{"compound": "(100) AuGaMg2Se4 surface", "space_group": "I-42m, #121", "system": "8.9 Å slab", "method": "DFT-LDA", "ionization potential [eV]": 5.91}